First-principles data

CoMn<sub>2</sub> [No. 63], (001) surface | r²SCAN | E<sub>surf</sub>: 1.99 J/m²
scheelite-type KO<sub>4</sub>Tc [No. 88], (112) surface | r²SCAN | E<sub>surf</sub>: 0.21 J/m²
HfTaTc<sub>2</sub> [No. 225], (111) surface | r²SCAN | E<sub>surf</sub>: 3.17 J/m²
Ba3(BO3)P [P63/mmc], (11-24) surface | r2SCAN+rVV10 | E<sub>surf</sub>: 0.82 J/m²
NSn<sub>3</sub>Zr<sub>5</sub> [No. 193], (10-10) surface | r²SCAN | E<sub>surf</sub>: 1.47 J/m²
FePt<sub>5</sub> [No. 65], (151) surface | r²SCAN | E<sub>surf</sub>: 2.03 J/m²
BaP<sub>8</sub> [No. 2], (111) surface | r²SCAN | E<sub>surf</sub>: 0.56 J/m²
Sr2Rh12Bi7 [P-6], (10-10) surface | r²SCAN | E<sub>surf</sub>: 0.77 J/m²
MnSn<sub>4</sub>Ti [No. 180], (10-10) surface | r²SCAN | E<sub>surf</sub>: 0.82 J/m²
Na2SnS2 [Pnma], (001) surface | r2SCAN+rVV10 | E<sub>surf</sub>: 0.33 J/m²
La4ThSbTe4 [I4/m], (001) surface | r2SCAN+rVV10 | E<sub>surf</sub>: 0.63 J/m²
BSiTa<sub>4</sub> [No. 124], (112) surface | r²SCAN | E<sub>surf</sub>: 3.17 J/m²
Cu2CdSnTeS3 [Cm], (20-1) surface | r²SCAN (remark: may be polar) | E<sub>surf</sub>: 0.42 J/m²
CaAuIn2 [Cmcm], (112) surface | r2SCAN+rVV10 | E<sub>surf</sub>: 0.95 J/m²
Dy5AuTl4 [P4/mmm], (105) surface | r²SCAN | E<sub>surf</sub>: 0.90 J/m²
BCs<sub>3</sub>P<sub>2</sub> [No. 15], (001) surface | r²SCAN | E<sub>surf</sub>: 0.22 J/m²
AsIn<sub>4</sub>P<sub>3</sub> [No. 38], (111) surface | r2SCAN+rVV10 | E<sub>surf</sub>: 0.95 J/m²
Nb<sub>2</sub>O<sub>8</sub>ZnZr [No. 15], (010) surface | r²SCAN | E<sub>surf</sub>: 0.62 J/m²
CaPb2RuO6 [P21/c], (111) surface | r²SCAN (remark: perhaps lowered by a distortion) | E<sub>surf</sub>: 0.70 J/m²
Ga<sub>2</sub>Se<sub>3</sub> [No. 166], (0001) surface | r2SCAN+rVV10 | E<sub>surf</sub>: 0.16 J/m²
Li4FeSbO6 [C2], (10-1) surface | r2SCAN+U | E<sub>surf</sub>: 0.95 J/m²
InNTi<sub>2</sub> MAX phase, (10-10) surface | r²SCAN | E<sub>surf</sub>: 1.49 J/m²
HgS<sub>2</sub>Zn [No. 160], (11-20) surface | r²SCAN | E<sub>surf</sub>: 0.29 J/m²
B<sub>3</sub>Ru<sub>2</sub> [No. 194], (20-23) surface | r²SCAN | E<sub>surf</sub>: 3.01 J/m²
DyFe5B2(013) surface [Immm] | r²SCAN | E<sub>surf</sub>: 2.40 J/m²
Ag3InGa2Se6 [I-4], (110) surface | r2SCAN+rVV10 | E<sub>surf</sub>: 0.47 J/m²
GaN<sub>4</sub>Zr<sub>3</sub> [No. 221], (100) surface | r²SCAN | E<sub>surf</sub>: 1.16 J/m²
Ag<sub>3</sub>BiMg<sub>2</sub>O<sub>6</sub> [No. 167], (11-20) surface | r²SCAN | E<sub>surf</sub>: 0.93 J/m²
InNb3O9 [Pmc21], (100) surface | r²SCAN (remark: perhaps lowered by a distortion) | E<sub>surf</sub>: 0.84 J/m²
In<sub>4</sub>Mg<sub>7</sub>Pr<sub>3</sub> [No. 12], (001) surface | r2SCAN+rVV10 | E<sub>surf</sub>: 1.01 J/m²
K<sub>3</sub>O<sub>8</sub>Ta [No. 121], (101) surface | r²SCAN (remark: perhaps lowered by a distortion) | E<sub>surf</sub>: 0.60 J/m²
Al<sub>8</sub>Mn<sub>4</sub>Nd [No. 139], (111) surface | r²SCAN | E<sub>surf</sub>: 1.49 J/m²